DFT results

r2SCAN predicts that trigonal W5SiN6 (P3m1, no. 156) has a volume of 11.2 Å³ per atom.
r2SCAN gives CuAlSe2 (P42/m) a bulk modulus of 13 GPa. In experiments on CuAlSe2 (chalcopyrite, I-42d), the bulk modulus is 84 GPa.
SCAN+rVV10 predicts that trigonal SnSiO4 (P312, no. 149) ((0001) biaxial strain, ε = -3%) has a hole effective mass (harmonic mean over directions) of 1.069 mₑ.
r2SCAN predicts that orthorhombic CoY (Cmcm, no. 63) (-3% uniaxial strain parallel to [100]) has a N(E) within ~0.2 eV of E_F of 0.900 states/eV per atom, a ⟨v_F⟩ of 1.862 10⁵ m/s, an E_strained − E_unstrained of 2.784 meV/atom and a uniaxial stress (+ tensile, − compressive) of -1.682 GPa.
rSCAN gives orthorhombic ZrTiLa4O10 (Amm2, no. 38) (remark: doubtful) an electron band mass of 3.88 mₑ.
r2SCAN predicts that Ba2WCuO6 (I4/mmm) (-1% biaxial strain in the (001) plane) has a magnetic moment of 0.10 Bohr magnetons per atom.
rMS-RPBEl gives V2IrNi2Si4 (P3m1) a N(E) within ~0.2 eV of E_F of 0.419 states/eV per atom, a near-E_F spin polarization of 27.85 % and a largest atomic spin magnetic moment of 0.790 μB.
HSE06 gives trigonal B4P2AsSb (P3m1, no. 156) a calculated smallest direct gap of 1.802 eV.
r2SCAN gives V2CO (P63/mmc) (+2.4% shear strain between [0001] and [1-100]) an average nearest-neighbour interatomic distance of 2.031 angstrom, a shortest V–neighbor distance in the first coordination shell of 1.986 angstrom and a longest center-to-vertex distance in the V coordination polyhedron of 2.251 angstrom.
rev-vdW-DF2 predicts that orthorhombic NaNCO (Cmcm, no. 63) (under 8 GPa) (remark: doubtful) has an electron band mass of 1.19 mₑ.
HSE06 gives ZrFeSi (P4/nmm) a bulk modulus of 151 GPa.
r2SCAN predicts that monoclinic AlInSe2 (C2/c, no. 15) has an electron band mass of 0.26 mₑ.